Br3ClH2U2 (P3m1, trigonal) by r²SCAN+rVV10 => electrons per atom (filled shells, U 6d) 1.9, electrons per atom (filled shells, U 5f) 3.2, band centre from the valence band top (filled shells, U 5f) -0.32 eV, electrons per atom (filled shells, H 1s) 1.1, band centre from the valence band top (filled shells, H 1s) -4.46 eV, electrons per atom (filled shells, Br 4p) 5.2
silver carbonate (Ag2CO3) (P2_1/m, monoclinic) by DFT-r2SCAN => electrons per atom (filled shells, Ag 4d) 9.8, band centre from the valence band top (filled shells, Ag 4d) -2.96 eV, electrons per atom (filled shells, C 2p) 1.4, band centre from the valence band top (filled shells, C 2p) -7.55 eV, electrons per atom (filled shells, O 2p) 4.8, band centre from the valence band top (filled shells, O 2p) -4.88 eV
Bi2K3NpS6 (C2/m, monoclinic) by r²SCAN+rVV10 => electrons per atom (filled shells, K 3p) 6.0, band centre from the valence band top (filled shells, K 3p) -14.33 eV, electrons per atom (filled shells, Bi 6s) 2.0, band centre from the valence band top (filled shells, Bi 6s) -10.81 eV, electrons per atom (filled shells, Bi 6p) 2.1, electrons per atom (filled shells, Np 6d) 1.9
KS4TaTl2 (Pmn2_1, orthorhombic) by r²SCAN+rVV10 => electrons per atom (filled shells, K 3p) 6.0, band centre from the valence band top (filled shells, K 3p) -13.07 eV, electrons per atom (filled shells, Tl 6s) 1.8, band centre from the valence band top (filled shells, Tl 6s) -4.09 eV, electrons per atom (filled shells, Tl 6p) 1.0, electrons per atom (filled shells, Ta 5d) 3.6
IrLaNi (C2/m, monoclinic) by DFT-r2SCAN => electrons per atom (filled shells, La 5d) 2.3, band centre from the Fermi level (filled shells, La 5d) -2.73 eV, electrons per atom (filled shells, La 4f) 0.2, band centre from the Fermi level (filled shells, La 4f) -1.89 eV, electrons per atom (filled shells, Ni 3d) 8.8, band centre from the Fermi level (filled shells, Ni 3d) -1.85 eV
Al4GaTi5 (P4/mmm, tetragonal) by DFT-r2SCAN => electrons per atom (filled shells, Al 3p) 2.4, band centre from the Fermi level (filled shells, Al 3p) -2.98 eV
Co3MgNb2Sb3 (Cc, monoclinic) by DFT-r2SCAN => electrons per atom (filled shells, Nb 4d) 4.3, band centre from the valence band top (filled shells, Nb 4d) -2.33 eV, electrons per atom (filled shells, Co 3d) 8.1, band centre from the valence band top (filled shells, Co 3d) -1.55 eV, electrons per atom (filled shells, Sb 5s) 1.5, band centre from the valence band top (filled shells, Sb 5s) -10.12 eV
IrAsSe (Pca21) by DFT-r2SCAN => electrons per atom (filled shells, Se 4p) 4.3, band centre from the valence band top (filled shells, Se 4p) -3.82 eV
Ag2MgS4Si (I-42m, tetragonal) by DFT-r2SCAN => electrons per atom (filled shells, Ag 4d) 9.8, band centre from the valence band top (filled shells, Ag 4d) -3.03 eV, electrons per atom (filled shells, Si 3p) 2.2, electrons per atom (filled shells, S 3p) 5.0, band centre from the valence band top (filled shells, S 3p) -3.15 eV
AlNa3O8P2 (C2/m, monoclinic) by DFT-r2SCAN => electrons per atom (filled shells, Al 3p) 0.8, band centre from the valence band top (filled shells, Al 3p) -5.89 eV, electrons per atom (filled shells, P 3p) 1.1, band centre from the valence band top (filled shells, P 3p) -5.33 eV, electrons per atom (filled shells, O 2p) 5.1, band centre from the valence band top (filled shells, O 2p) -2.98 eV
Pr7Co6Al7 (P4/mbm) by DFT-r2SCAN => electrons per atom (filled shells, Pr 5d) 2.4, band centre from the Fermi level (filled shells, Pr 5d) -2.04 eV, electrons per atom (filled shells, Co 3d) 7.9, band centre from the Fermi level (filled shells, Co 3d) -1.69 eV, electrons per atom (filled shells, Al 3p) 2.2, band centre from the Fermi level (filled shells, Al 3p) -2.24 eV
Au2Si2Ti5 (Cmce, orthorhombic) by DFT-r2SCAN => electrons per atom (filled shells, Ti 3d) 3.0, band centre from the Fermi level (filled shells, Ti 3d) -1.71 eV, electrons per atom (filled shells, Au 5d) 9.5, band centre from the Fermi level (filled shells, Au 5d) -5.22 eV, electrons per atom (filled shells, Si 3p) 3.2, band centre from the Fermi level (filled shells, Si 3p) -3.43 eV
Ti2CAs (R3m) by DFT-r2SCAN => electrons per atom (filled shells, Ti 3d) 2.9, band centre from the Fermi level (filled shells, Ti 3d) -2.55 eV, electrons per atom (filled shells, C 2p) 3.4, band centre from the Fermi level (filled shells, C 2p) -3.43 eV, electrons per atom (filled shells, As 4s) 1.6, band centre from the Fermi level (filled shells, As 4s) -11.31 eV
AuBa2IrN (P4/mmm, tetragonal) by r²SCAN+rVV10 => electrons per atom (filled shells, Ba 5p) 5.9, band centre from the Fermi level (filled shells, Ba 5p) -13.76 eV, electrons per atom (filled shells, Ir 5d) 7.8, band centre from the Fermi level (filled shells, Ir 5d) -2.81 eV, electrons per atom (filled shells, Au 5d) 9.8, band centre from the Fermi level (filled shells, Au 5d) -4.54 eV
La2Mg5 (Ibam, orthorhombic) by DFT-r2SCAN => electrons per atom (filled shells, La 5d) 3.1, band centre from the Fermi level (filled shells, La 5d) -1.12 eV, electrons per atom (filled shells, La 4f) 0.1, band centre from the Fermi level (filled shells, La 4f) -0.70 eV
Al2FeNiRh2Ti2 (P-4m2, tetragonal) by DFT-r2SCAN => electrons per atom (filled shells, Ti 3d) 2.8, band centre from the Fermi level (filled shells, Ti 3d) -2.68 eV, electrons per atom (filled shells, Fe 3d) 7.0, band centre from the Fermi level (filled shells, Fe 3d) -1.76 eV, electrons per atom (filled shells, Ni 3d) 8.9, band centre from the Fermi level (filled shells, Ni 3d) -2.32 eV